First-principles data

B on Si's site next to interstitial Fe in diamond cubic Si in Fd-3m (charge 0, C3v symmetry, local vibrational mode: the 2nd highest of 2 found about its light atoms, 2-fold degenerate) was studied in r²SCAN (remark: further local modes may be missing), where its ¹¹B→¹⁰B isotope shift of the harmonic frequency for the defect's B atom equals 19.4 1/cm. Interstitial H next to interstitial O in 4H-SiC in P63mc (4H polytype, charge +1, Cs symmetry, local vibrational mode: the 4th highest of 7, a bend or wag of H across its bond to C) was studied in r²SCAN, where its change in harmonic vibrational frequency when carbon-13 replaces one carbon-12 atom 1.09 Å from the defect's hydrogen equals -7.1 1/cm. The O(i)-O(i) complex in diamond-cubic Ge in Fd-3m (at the measured lattice, charge 0, Cs symmetry, local vibrational mode: the 3rd highest of 4, shared by the defect's O and O) was studied in r²SCAN, where its Δω_harm (¹⁶O → ¹⁸O at both defect O atoms) equals -23.0 1/cm. C on S's site in 2H-WS2 in P63/mmc (2H polytype, at the measured lattice, charge 0, C3v symmetry, local vibrational mode: the highest of 2, 2-fold degenerate) was studied in r²SCAN, where its ¹²C→¹³C isotope shift of the harmonic frequency for the defect's C atom equals -24.9 1/cm. Within r²SCAN, the H(i)-H(i) complex in zircon-type HfSiO4 (charge 0, C2 symmetry, local vibrational mode: the highest of 2, mainly a stretch of H-H) is found to have an isotope shift of the harmonic frequency on replacing both H atoms of the defect with D of -1304.2 1/cm and a harmonic H/D frequency ratio with both H atoms of the defect replaced by D of 1.414. Within r²SCAN, the Va(W)-H(i) complex in 2H-WSe2 (2H polytype, at the measured lattice, charge -1, C2v symmetry, local vibrational mode: the highest of 3, an asymmetric W-H-W stretch) (remark: the ground state's spin is unsure; may depend on the cell's size and k-points; rough, as the stretch pulls hard on its neighbours) is found to have a deuterium isotopic shift Δν in the harmonic approximation (D substituted for the defect H) of -373.9 1/cm and a harmonic isotopic frequency ratio ω_H/ωD (D substituted for the H atom of the defect) of 1.411. Interstitial H in zinc-blende GaAs in F-43m (charge -1, C3v symmetry, local vibrational mode: the 2nd highest of 2, a bend or wag of H across its bond to Ga, 2-fold degenerate) was studied in r²SCAN, where its deuterium isotopic shift Δν in the harmonic approximation (D substituted for the defect H) equals -218.4 1/cm and its harmonic isotopic frequency ratio ω_H/ωD (D substituted for the H atom of the defect) equals 1.406. Within r²SCAN, the B(Si)-C(Si) complex in beta-Si3N4 (charge 0, C1 symmetry, local vibrational mode: the 4th highest of 5, in a phonon gap) (remark: its lab check passed, but had no case like this; may lie within the host's longitudinal optical band) is found to have a ¹²C→¹³C isotope shift of the harmonic frequency for the defect's C atom of -0.8 1/cm, a ¹¹B→¹⁰B isotope shift of the harmonic frequency for the defect's B atom of 4.9 1/cm and a harmonic wavenumber shift Δν for ¹⁵N-for-¹⁴N substitution at one nitrogen atom 1.42 Å from the defect's carbon of -4.2 1/cm. Within r²SCAN, the C(O)-Y(Hf) complex in monoclinic HfO2 (charge +3, at a 3-fold site of O, C1 symmetry, local vibrational mode: the highest of 2, mainly a stretch of O-C) (remark: its lab check passed, but had no case like this) is found to have a ¹²C→¹³C isotope shift of the harmonic frequency for the defect's C atom of -36.3 1/cm and a change in harmonic vibrational frequency on ¹⁸O labelling of one ¹⁶O lying 1.29 Å from the C of the defect of -18.9 1/cm. Within r²SCAN, the Si(Ga)-Zn(Ga) complex in ZnGaInO4 in P2/m (Ga and Zn ordered in rows, charge 0, C1 symmetry, local vibrational mode: the 3rd highest of 4, mostly of atoms other than the defect's Si) (remark: its lab check passed, but had no case like this) is found to have a harmonic vibrational frequency shift on substituting ³⁰Si for the defect's ²⁸Si of -1.7 1/cm and a change in harmonic vibrational frequency on ¹⁸O labelling of one ¹⁶O lying 1.68 Å from the Si of the defect of -9.8 1/cm. The C(Al)-C(O) complex in alpha-Al2O3 in R-3c (charge +3, C1 symmetry, local vibrational mode: the 2nd highest of 4, mainly a stretch of O-C) was studied in r²SCAN (remark: its lab check passed, but had no case like this; the structure may be metastable in r2SCAN), where its ¹²C→¹³C isotope shift of the harmonic frequency with both defect C atoms substituted equals -30.9 1/cm and its change in harmonic vibrational frequency on ¹⁸O labelling of one ¹⁶O lying 1.38 Å from the C of the defect equals -8.7 1/cm. The Sr(Zr)-H(i) complex in monoclinic ZrO2 in P2_1/c (charge -1, C1 symmetry, local vibrational mode: the highest of 2, mainly a stretch of O-H) was studied in r²SCAN (remark: the structure may be metastable in r2SCAN; rough, as the stretch pulls hard on its neighbours), where its deuterium isotopic shift Δν in the harmonic approximation (D substituted for the defect H) equals -938.5 1/cm, its harmonic isotopic frequency ratio ω_H/ωD (D substituted for the H atom of the defect) equals 1.375 and its change in harmonic vibrational frequency on ¹⁸O labelling of one ¹⁶O lying 0.98 Å from the H of the defect equals -10.8 1/cm. The N(P)-O(P) complex in zinc-blende InP in F-43m (charge 0, Cs symmetry, local vibrational mode: the 2nd highest of 6) was studied in r²SCAN, where its harmonic ¹⁴N → ¹⁵N isotope shift for the defect N atom equals -14.1 1/cm. Within r²SCAN, Sn on Ga's site next to interstitial H in wurtzite GaN in P63mc (charge 0, Cs symmetry, local vibrational mode: the highest of 3, mainly a stretch of Sn-H) is found to have a deuterium isotopic shift Δν in the harmonic approximation (D substituted for the defect H) of -490.1 1/cm and a harmonic isotopic frequency ratio ω_H/ωD (D substituted for the H atom of the defect) of 1.399. Within r²SCAN, the Mg(Sc)-N(O) complex in C-type Sc2O3 (charge +2, C1 symmetry, local vibrational mode: the only one, mainly a stretch of O-N) (remark: its lab check passed, but had no case like this) is found to have a harmonic ¹⁴N → ¹⁵N isotope shift for the defect N atom of -25.5 1/cm and a change in harmonic vibrational frequency on ¹⁸O labelling of one ¹⁶O lying 1.27 Å from the N of the defect of -36.1 1/cm. The Va(Zn)-H(i) complex in wurtzite ZnO (charge -1, Cs symmetry, local vibrational mode: the 5th highest of 5 found about its light atoms, mostly of atoms other than the defect's H, in a phonon gap) was studied in r²SCAN (remark: its lab check passed, but had no case like this; further local modes may be missing), where its deuterium isotopic shift Δν in the harmonic approximation (D substituted for the defect H) equals -5.7 1/cm, its harmonic isotopic frequency ratio ω_H/ωD (D substituted for the H atom of the defect) equals 1.017 and its change in harmonic vibrational frequency on ¹⁸O labelling of one ¹⁶O lying 0.98 Å from the H of the defect equals -11.5 1/cm. The C(O)-H(i) complex in ordered Hf0.5Zr0.5O2 in Pc (polar orthorhombic phase, Hf and Zr in alternate (001) planes, charge +3, at a 3-fold site of O, C1 symmetry, local vibrational mode: the 4th highest of 5) was studied in r²SCAN (remark: its lab check passed, but had no case like this; the structure may be metastable in r2SCAN), where its ¹²C→¹³C isotope shift of the harmonic frequency for the defect's C atom equals -22.6 1/cm and its change in harmonic vibrational frequency on ¹⁸O labelling of one ¹⁶O lying 1.44 Å from the C of the defect equals -14.0 1/cm. The C(Si)-Hf(Si) complex in α-quartz SiO2 in P3_221 (charge 0, C1 symmetry, local vibrational mode: the 3rd highest of 5, in a phonon gap) was studied in r²SCAN (remark: its lab check passed, but had no case like this; the structure may be metastable in r2SCAN), where its ¹²C→¹³C isotope shift of the harmonic frequency for the defect's C atom equals -14.5 1/cm. Si(Ga) in beta-Ga2O3 (charge +1, at a 4-fold site of Ga, Cs symmetry, local vibrational mode: the highest of 4, mainly a stretch of O-Si) was studied in r²SCAN (remark: its lab check passed, but had no case like this), where its harmonic vibrational frequency shift on substituting ³⁰Si for the defect's ²⁸Si equals -10.7 1/cm and its change in harmonic vibrational frequency on ¹⁸O labelling of one ¹⁶O lying 1.65 Å from the Si of the defect equals -18.0 1/cm. Interstitial F next to interstitial H in bixbyite In2O3 in Ia-3 (charge 0, C1 symmetry, local vibrational mode: the 5th highest of 6, mostly of atoms other than the defect's H and F) was studied in r²SCAN (remark: its lab check passed, but had no case like this; may lie within the host's longitudinal optical band), where its change in harmonic vibrational frequency on ¹⁸O labelling of one ¹⁶O lying 2.51 Å from the F of the defect equals -13.7 1/cm. Within r²SCAN, the H(i)-H(i) complex in rutile (TiO2) (charge +2, C1 symmetry, local vibrational mode: the 4th highest of 4, a bend or wag of H across its bond to O) (remark: the perfect host has unstable modes in r2SCAN) is found to have a change in harmonic vibrational frequency on ¹⁸O labelling of one ¹⁶O lying 0.98 Å from the H of the defect of -1.4 1/cm. Within r²SCAN, the Va(O)-H(i) complex in MgO in Fm-3m (charge +1, Oh symmetry, local vibrational mode: the only one, 3-fold degenerate) (remark: the H fills the vacancy) is found to have a deuterium isotopic shift Δν in the harmonic approximation (D substituted for the defect H) of -267.7 1/cm and a harmonic isotopic frequency ratio ω_H/ωD (D substituted for the H atom of the defect) of 1.363. Within r²SCAN, H(i) in c-BN (charge -1, C3v symmetry, local vibrational mode: the highest of 2, mainly a stretch of B-H) (remark: rough, as the stretch pulls hard on its neighbours) is found to have a deuterium isotopic shift Δν in the harmonic approximation (D substituted for the defect H) of -728.8 1/cm, a harmonic isotopic frequency ratio ω_H/ωD (D substituted for the H atom of the defect) of 1.382 and a harmonic isotope shift for ¹¹B → ¹⁰B at a B atom 1.18 Å from the defect's H of 3.4 1/cm. The P(Ge)-H(i) complex in zinc-blende Si0.5Ge0.5 in F-43m (an ordered alloy, charge 0, C3v symmetry, local vibrational mode: the 2nd highest of 4, a bend or wag of H across its bond to Si, 2-fold degenerate) was studied in r²SCAN, where its deuterium isotopic shift Δν in the harmonic approximation (D substituted for the defect H) equals -234.4 1/cm and its harmonic isotopic frequency ratio ω_H/ωD (D substituted for the H atom of the defect) equals 1.401.